Computed values

formula & space group & system & method & remark & result \\
\hline
CuGaSi2O6 & R3 & neutral antisite copper on the gallium sublattice (Cu_Ga), simulation box of 40 atoms & PBEsol & - & net spin magnetic moment per cell 2 Bohr magnetons; largest single-site spin moment (m_max) 0.382 Bohr magnetons \\
Ag2HgSiS3Se & Cm & iron dopant on a silicon site (Fe_Si), 1/4 substitution & HLE16 & doubtful: the moment doesn't fit the electron count, so bands are partly filled on this k-mesh & net spin magnetic moment per cell 5 Bohr magnetons; largest single-site spin moment (m_max) 3.556 Bohr magnetons \\
Rb2LiFeF6 & Fm-3m & Sn substituting for Fe, 1 in 4 & PBEsol & - & net spin magnetic moment per cell 14 Bohr magnetons; largest single-site spin moment (m_max) 3.997 Bohr magnetons \\
Na2LaYSe4 & P2/m & neutral lanthanum interstitial (La_i), simulation box of 32 atoms & HSE06 & doubtful & net spin magnetic moment per cell 0.500 Bohr magnetons; largest single-site spin moment (m_max) 0.046 Bohr magnetons \\
Hg2ZnSeTe2 & P3m1 & neutral antisite selenium on the mercury sublattice (Se_Hg) (next to 4 Te), simulation box of 24 atoms & r2SCAN & - & net spin magnetic moment per cell 2 Bohr magnetons; largest single-site spin moment (m_max) 0.588 Bohr magnetons \\
Ca2Al2O5 & Ima2 & rhodium dopant on an aluminum site (Rh_Al) (4-fold site), 1/8 substitution & PBEsol & - & net spin magnetic moment per cell 2 Bohr magnetons; largest single-site spin moment (m_max) 1.011 Bohr magnetons \\
Sc3InAl2N6 & Pmmm & germanium dopant on an aluminum site (Ge_Al), 1/8 substitution & r2SCAN & doubtful & net spin magnetic moment per cell 0.333 Bohr magnetons; largest single-site spin moment (m_max) 0.070 Bohr magnetons \\
ordered MgSn0.5Ge0.5N2 & Pc & copper dopant on a magnesium site (Cu_Mg) (site 1 of 2), 25% Cu doping & PBEsol & - & net spin magnetic moment per cell 1 Bohr magnetons; largest single-site spin moment (m_max) 0.465 Bohr magnetons \\
RbCrS2O8 & P-3 & vanadium dopant on a sulfur site, 1/6 substitution & mBEEF & - & net spin magnetic moment per cell 8 Bohr magnetons; largest single-site spin moment (m_max) 2.686 Bohr magnetons \\
LiNbO3-type ZnGeO3 & R3c & Rh substituting for Ge, 25% Rh & LDA & - & net spin magnetic moment per cell 1 Bohr magnetons; largest single-site spin moment (m_max) 0.525 Bohr magnetons \\
La2H2Cl3I & P3m1 & neutral lanthanum interstitial (La_i), simulation box of 32 atoms & r²SCAN+rVV10 & - & net spin magnetic moment per cell 3 Bohr magnetons; largest single-site spin moment (m_max) 0.348 Bohr magnetons \\
Fr2NaAlCl6 & Fm-3m & lead dopant on a sodium site (Pb_Na), 1/4 substitution & r2SCAN & - & net spin magnetic moment per cell 1 Bohr magnetons; largest single-site spin moment (m_max) 0.308 Bohr magnetons \\
wolframite-type InVO4 & P2/c & Hf substituting for In, 1 in 4 & PBEsol & - & net spin magnetic moment per cell 1 Bohr magnetons; largest single-site spin moment (m_max) 0.262 Bohr magnetons \\
CaGeO3 wollastonite & P-1 & Fe substituting for Ge (site 3 of 3), 1 in 6 & r2SCAN & - & net spin magnetic moment per cell 4 Bohr magnetons; largest single-site spin moment (m_max) 2.987 Bohr magnetons \\
MgO & - & arsenic dopant on a magnesium site (As_Mg), 1/27 substitution & r²SCAN+rVV10 & - & net spin magnetic moment per cell 1 Bohr magnetons; largest single-site spin moment (m_max) 0.363 Bohr magnetons \\
Sc4GaAl2N7 & Cm & neutral scandium monovacancy (V_Sc) (site 1 of 4), simulation box of 28 atoms & HSEsol & doubtful & net spin magnetic moment per cell 0.250 Bohr magnetons; largest single-site spin moment (m_max) 0.363 Bohr magnetons \\
Cs3Ca3SeI8 & Cm & dopants on mutually distant sites & r2SCAN & - & net spin magnetic moment per cell 2 Bohr magnetons; largest single-site spin moment (m_max) 0.723 Bohr magnetons \\
elpasolite Rb2NaCuF6 & - & silver dopant on a copper site (Ag_Cu), 1/4 substitution & TASK & - & net spin magnetic moment per cell 4 Bohr magnetons; largest single-site spin moment (m_max) 1.142 Bohr magnetons \\
tetragonal YNbO4 & - & tellurium dopant on a niobium site (Te_Nb), 25% Te doping & N12 & - & net spin magnetic moment per cell 1 Bohr magnetons \\
BaCoP2O7 & P-1 & antimony dopant on a phosphorus site (Sb_P) (site 2 of 2), 1/8 substitution & PBEsol & - & net spin magnetic moment per cell 12 Bohr magnetons; largest single-site spin moment (m_max) 2.503 Bohr magnetons \\
Sr2CuF6 & Cmce & lithium dopant on a copper site (Li_Cu), 1/4 substitution & PBEsol & doubtful & net spin magnetic moment per cell 2 Bohr magnetons \\
ordered Mg0.25Zn0.75WO4 & P2 & neutral antisite zinc on the tungsten sublattice (Zn_W) (site 1 of 3), simulation box of 24 atoms & LDA & - & net spin magnetic moment per cell 4 Bohr magnetons; largest single-site spin moment (m_max) 0.871 Bohr magnetons \\
B20 CoSi & P213 & silver dopant on a silicon site (Ag_Si), 6.25% Ag doping & PBEsol & doubtful: the moment doesn't fit the electron count, so bands are partly filled on this k-mesh & net spin magnetic moment per cell 1.627 Bohr magnetons; largest single-site spin moment (m_max) 0.175 Bohr magnetons \\
KCaAs & P4/nmm & neutral arsenic monovacancy (V_As), simulation box of 24 atoms & AM05 & - & net spin magnetic moment per cell 1 Bohr magnetons; largest single-site spin moment (m_max) 0.133 Bohr magnetons \\
Ba3In2WO9 & P-3m1 & neutral barium monovacancy (V_Ba) (site 2 of 2), simulation box of 45 atoms & r2SCAN & - & net spin magnetic moment per cell 2 Bohr magnetons; largest single-site spin moment (m_max) 0.396 Bohr magnetons \\
ordered Sn0.125Ge0.125Si0.75 & Pmm2 & neutral tin monovacancy (V_Sn), simulation box of 32 atoms & r2SCAN & doubtful & net spin magnetic moment per cell 0.074 Bohr magnetons \\
MgZn3O4 & Pmc21 & N substituting for O (site 1 of 4), 12.5% N & r²SCAN+D3(BJ)-ATM & - & net spin magnetic moment per cell 1 Bohr magnetons; largest single-site spin moment (m_max) 0.633 Bohr magnetons \\
CaY2Se4 & P2/m & neutral Ca interstitial, 28-atom cell & r²SCAN+D3(BJ) & doubtful & net spin magnetic moment per cell 0.000 Bohr magnetons \\
Ba2CaMoO6 & C2/m & neutral barium monovacancy (V_Ba), simulation box of 30 atoms & vdW-DF2 & - & net spin magnetic moment per cell 2 Bohr magnetons; largest single-site spin moment (m_max) 0.407 Bohr magnetons \\
scheelite ZrGeO4 & - & gallium dopant on a zirconium site (Ga_Zr), 1/8 substitution & r2SCAN & - & net spin magnetic moment per cell 1 Bohr magnetons; largest single-site spin moment (m_max) 0.075 Bohr magnetons \\
LaH2Cl & - & neutral lanthanum monovacancy (V_La) in a sheet, simulation box of 72 atoms & HSE12s & - & net spin magnetic moment per cell 1 Bohr magnetons; largest single-site spin moment (m_max) 0.041 Bohr magnetons \\
LiCa2NSe & P4/mmm & germanium dopant on a nitrogen site (Ge_N), 1/8 substitution & PBEsol & doubtful & net spin magnetic moment per cell 0.333 Bohr magnetons; largest single-site spin moment (m_max) 0.073 Bohr magnetons \\